Compound; Space group; Case; Method; Remark; Result; measured
CsNbN2; Fd-3m; -; r²SCAN+rVV10; -; net magnetization 0.00 μB per atom; -
Sr₃Ba₃Sb₂N₂; P6₃/mmc; -; DFT (r2SCAN); -; V/N 30.5 Å3/atom; -
MnLaSi₂; Cmcm; -; DFT (r2SCAN); -; bulk modulus B 85 GPa; -
carbon monoxide; Pnma; -; HSE06+D3; -; V/N 22.6 Å3/atom; -
strontium iodide; Pbca; -; DD-RSH-CAM with spin-orbit coupling; -; offset of the lowest direct gap above the band gap calculated with DD-RSH-CAM 0.00 eV; -
VAlGa₁₄O₂₄; P1; -; DFT (r2SCAN); -; bulk modulus B 183 GPa; -
GaInZn₄O₇; P6₃/mmc; -; DFT (r2SCAN); -; enthalpy of formation -1.77 eV/atom; -
Al₂CuAgS₄; I-42m; -; hybrid DFT (HSE06); -; V/N 19.9 Å3/atom; -
Ta₃Te₂; P-4m2; -; r²SCAN+D4; -; "density ρ 10.90 g cm⁻³; D(EF) 0.59 per eV per atom"; -
Hf₂YN₃; P-3m1; -; r²SCAN, harmonic; -; "lowest zone-center optical phonon frequency from r2SCAN (imaginary modes shown as negative) 101 cm-1; r2SCAN maximum zone-center phonon frequency without the nonanalytic correction 524 cm-1; softest cell-doubling zone-boundary phonon in r2SCAN (imaginary frequencies given as negative) 69 cm-1; softest unstable phonon frequency calculated with the r2SCAN functional (negative, or 0 if there is none) 0 cm-1; maximum phonon wavenumber at the r2SCAN level 534 cm-1; mode-averaged phonon frequency ω_avg from the r2SCAN meta-GGA 322 cm-1"; -
RuAsTe; P2₁/c; -; derived from a search for surface states (r²SCAN); -; surface band gap as a percentage of the bulk gap at the semi-local level 33 %; -
SnGa₄Sb₂Te; I-42m; -; a search for surface states (r²SCAN); "may differ on a face or cut of like energy; a narrow gap among heavy atoms, without spin-orbit coupling"; "theoretical extent of unoccupied surface states into the band gap 0.00 eV; theoretical intrusion of filled surface bands into the bulk gap 0.00 eV; theoretical part of the energy gap Eg taken up by surface states 0.00 eV"; -
SnCu₈(301) surface; I4/mmm; -; DFT (r2SCAN); -; adsorption energy of intact CH₄ (r²SCAN) -0.06 eV; -
Sr2La8SnSi5O26; P1; (100) surface; DFT (r2SCAN); -; surface formation energy 0.90 J/m^2; -
UB12; Fm-3m; -; DFT (r2SCAN); -; enthalpy of formation -0.28 eV/atom; formation enthalpy -433.2 kJ/mol (298 K)
Zn₅SeS₄; I-4; -; DFT (r2SCAN); -; net magnetization 0.00 μB per atom; -
Zn2BeO3; Cmc21; (010) surface; DFT (r2SCAN); -; surface formation energy 1.21 J/m^2; -
InCu₂Sc₂; P4/mbm; -; DFT (r2SCAN); -; "modulus of elasticity in shear 47 GPa; Young's modulus (Y) 120 GPa"; -
Ga₈Pd₁₆TiZr₇; Fm-3m; -; DFT (r2SCAN); -; enthalpy of formation -0.74 eV/atom; -
K3SbSe3; P213; -; DD-r²SCANH with spin-orbit coupling; -; theoretical Eg 3.83 eV; -
Ge₄SiSe₆; Cc; substitutional Hg on the Si site; r²SCAN+rVV10, against HSE06's band edges; -; "acceptor energy level EA measured from the top of the valence band 0.51 eV; energy separation between the deepest defect level and the nearest band edge 0.51 eV; defect-related photoluminescence (PL) peak energy 0.40 eV; classical barrier for nonradiative carrier capture 0.08 eV"; -
BiMnO₅As; P-1; -; DFT (r2SCAN); -; theoretical Eg 2.07 eV; -
CuPt₃Sr₂Si₄(103) surface; P-4m2; -; the study of a molecule's splitting in DFT (r²SCAN, on a path from the gas that only a learned potential relaxed); on the CuSi side of (103); r2SCAN activation energy for H₂S dissociation from the gas phase 0.00 eV; -
Sn₂Gd(010) surface; Cmcm; -; DFT (r2SCAN); -; adsorption energy of intact NH₃ (r²SCAN) -0.91 eV; -